- VTiCN [R3m, no. 160], external pressure of 5 GPa: HISS lowest ω_opt(Γ) (< 0 if imaginary) 208.5 cm⁻¹
- CoB [Pnma, no. 62], +1.6% (001) biaxial strain: GGA-PBEsol lowest ω_opt(Γ) (< 0 if imaginary) 190.4 cm⁻¹
- rhombohedral Al4C3 [R-3m, no. 166], +2% (10-10) biaxial strain: r²SCAN lowest ω_opt(Γ) (< 0 if imaginary) 175.5 cm⁻¹, mean κ_lat (T = 300 K) 22.34 W/mK, basal-plane (⊥ c) lattice thermal conductivity at T = 300 K 23.09 W/mK, c-axis lattice thermal conductivity at 300 K 20.86 W/mK, average lattice thermal conductivity of the isotopically pure crystal at 300 K 22.39 W/mK
- CaO, uniaxial strain ε = +1.5% along [110]: GGA-PBEsol lowest ω_opt(Γ) (< 0 if imaginary) 259.0 cm⁻¹
- Ti2VMo2 [R-3m]: HISS lowest ω_opt(Γ) (< 0 if imaginary) 180.0 cm⁻¹
- Pt2AgAu5 [I4/mmm, no. 139]: HSE lowest ω_opt(Γ) (< 0 if imaginary) 57.83 cm⁻¹
- Zn6SeSTe4 [I222, no. 23], -2.4% (010) biaxial strain: GGA-PBEsol lowest ω_opt(Γ) (< 0 if imaginary) 40.43 cm⁻¹
- VNi6Bi [P4/mmm], -1% biaxial strain in the (001) plane: GGA-PBEsol lowest ω_opt(Γ) (< 0 if imaginary) 36.72 cm⁻¹
- Pt3Pd3Ag3In2Ga [Cmm2, no. 35]: PET-OMat-S (machine-learned potential) lowest ω_opt(Γ) (< 0 if imaginary) 67.41 cm⁻¹
- Al2PAs [R-3m], +0.8% biaxial strain in the (0001) plane: GGA-PBEsol lowest ω_opt(Γ) (< 0 if imaginary) 84.05 cm⁻¹
- PbGeP2 [I-42d, no. 122]: HISS lowest ω_opt(Γ) (< 0 if imaginary) 48.96 cm⁻¹
- CdHg6Te7 [R3m, no. 160]: r²SCAN lowest ω_opt(Γ) (< 0 if imaginary) 13.19 cm⁻¹
- Ba4ZnCdAs4 [Cm]: GGA-PBEsol lowest ω_opt(Γ) (< 0 if imaginary) 52.21 cm⁻¹
- In4AlGaN6 [Pm, no. 6], uniaxial strain ε = -1% along [100]: r²SCAN lowest ω_opt(Γ) (< 0 if imaginary) 79.80 cm⁻¹
- Ta2V2CN [Pm, no. 6]: GGA-PBEsol lowest ω_opt(Γ) (< 0 if imaginary) 147.8 cm⁻¹, electron-phonon coupling strength λ 0.353, mean free path of electrons at 300 K 6.243 nm
- K2Cu2SeTe [P-6m2, no. 187]: PET-MAD-S 1.6 (machine-learned potential) lowest ω_opt(Γ) (< 0 if imaginary) 46.74 cm⁻¹
- Zr2SSeTe2 [P3m1, no. 156], under uniaxial strain of +1% in the [11-20] direction, other dimensions fixed: r2SCAN+D3(BJ) lowest ω_opt(Γ) (< 0 if imaginary) 23.11 cm⁻¹
- Ti4Fe [I4/m, no. 87], external pressure of 3 GPa: PET-OMat-S (machine-learned potential) lowest ω_opt(Γ) (< 0 if imaginary) 69.33 cm⁻¹
- BaRhAsO6 [P312, no. 149], using the BaRhSbO6 cell parameters: optPBE-vdW lowest ω_opt(Γ) (< 0 if imaginary) 78.33 cm⁻¹
- CuScO2 [Pna2_1, no. 33], using the CuGaO2 cell parameters: GGA-PBEsol lowest ω_opt(Γ) (< 0 if imaginary) 47.53 cm⁻¹
- TiRu2RhAl2 [Cmmm, no. 65], under uniaxial strain of +2.4% in the [010] direction, other dimensions fixed: GGA-PBEsol lowest ω_opt(Γ) (< 0 if imaginary) 125.8 cm⁻¹
- Lu6NbO12 [R-3, no. 148]: MACE-MPA-0 (machine-learned potential) lowest ω_opt(Γ) (< 0 if imaginary) 76.83 cm⁻¹
- Ba2BiNbO6 [C2/m, no. 12]: r2SCAN+D3(BJ) lowest ω_opt(Γ) (< 0 if imaginary) 57.87 cm⁻¹, average high-frequency dielectric constant 5.472, n∞ (orientational average) 2.339
- ScNaS2 [R-3m, no. 166], using the ScCuS2 cell parameters: GGA-PBEsol lowest ω_opt(Γ) (< 0 if imaginary) -179.9 cm⁻¹, average high-frequency dielectric constant 5.898, n∞ (orientational average) 2.429, double refraction (ne − no) -0.569
- hexagonal Mn3Ge [P6_3/mmc, no. 194]: r²SCAN lowest ω_opt(Γ) (< 0 if imaginary) 115.2 cm⁻¹
- HfInZn [P4/nmm]: GGA-PBEsol lowest ω_opt(Γ) (< 0 if imaginary) 32.94 cm⁻¹
- BSiPN4 [R3], +1.5% biaxial strain in the (10-10) plane: r2SCAN+D4 lowest ω_opt(Γ) (< 0 if imaginary) 216.4 cm⁻¹, average high-frequency dielectric constant 3.571, n∞ (orientational average) 1.890
- TaZrTi2N4 [Pmm2, no. 25]: GGA-PBEsol lowest ω_opt(Γ) (< 0 if imaginary) 168.1 cm⁻¹, electron-phonon coupling strength λ 0.451, mean free path of electrons at 300 K 5.457 nm
- Ir3Ga2Al [P4/mmm, no. 123]: SevenNet-0 (machine-learned potential) lowest ω_opt(Γ) (< 0 if imaginary) 41.12 cm⁻¹
- InGa3P2Sb2 [R3m]: r²SCAN lowest ω_opt(Γ) (< 0 if imaginary) 31.87 cm⁻¹
- H2InCl5 [P1, no. 1], using the H2GaCl5 cell parameters: rVV10 lowest ω_opt(Γ) (< 0 if imaginary) 54.68 cm⁻¹
- RhBr3 [C2/m], at 4 GPa: HSE06+D3 lowest ω_opt(Γ) (< 0 if imaginary) 80.88 cm⁻¹